Calculated properties

| crystal | space group | system | experiment | theory | result |
|---|---|---|---|---|---|
| MgAl2Se4 | I-4 | (211) face | - | r2SCAN+rVV10 | surface energy 0.75 J m⁻² |
| Ti7SnB12Sb | P3m1 | (0001) face | - | r2SCAN meta-GGA | surface energy 0.06 J m⁻² |
| Pt2Ga2Al | P-4c2 | - | - | r2SCAN+rVV10 | total magnetic moment per atom 0.00 Bohr magnetons per atom |
| Ti13Se12S14 | P-3m1 | - | - | r2SCAN+rVV10 | density 4.21 g cm⁻³; signed distance to the hull of all other phases (positive above) 38 meV atom⁻¹; cohesive energy 4.96 eV/atom; D(EF) 0.25 per eV per atom |
| Ni6RuZn | Fm-3m | - | - | r2SCAN meta-GGA | total magnetic moment per atom 0.66 Bohr magnetons per atom |
| Cs2Ta2W9S22 | Amm2 | - | - | optB88-vdW | volume per atom 25.3 Å^3/atom |
| Cu5Sc3In2O10 | C2221 | - | - | HSE06 hybrid DFT | computed smallest direct band-gap energy Eg,dir 3.07 eV; computed Eg^SOC 3.02 eV |
| Ca3(PO4)2 | P-1 | - | Ca3(PO4)2 (β, R3c): Young's modulus 130 GPa (ceramic, fully dense, ultrasonic) | r2SCAN meta-GGA | modulus of rigidity 36 GPa; Young's modulus E 93 GPa |
| K2MgSn | P63/m | - | - | r2SCAN meta-GGA | volume per atom 40.0 Å^3/atom |
| Ta4C3N | Pm-3m | - | - | DFT (PBEsol) | modulus of rigidity 216 GPa; Young's modulus E 536 GPa |
| AcIr2Si2 | P21/c | (110) face | - | r2SCAN meta-GGA | surface energy 1.33 J m⁻² |
| Ti5GeO12 | I-4m2 | - | - | r2SCAN+U | density 4.10 g cm⁻³; signed distance to the hull of all other phases (positive above) 22 meV atom⁻¹ |
| Ce2HfN3 | P-3m1 | - | - | r2SCAN meta-GGA | density 9.66 g cm⁻³; signed distance to the hull of all other phases (positive above) 30 meV atom⁻¹; cohesive energy 6.56 eV/atom; D(EF) 0.46 per eV per atom |
| K6LaIrTa6O21 | R-3 | - | - | r2SCANh | volume per atom 12.6 Å^3/atom |
| Li5CoN3 | C2221 | neutral N monovacancy, μ_N at the N-rich limit | - | r2SCAN meta-GGA | E_f 0.79 eV |
| Co8OsO4(SO4)7 | Pm | - | - | r2SCAN+U | K0 69 GPa |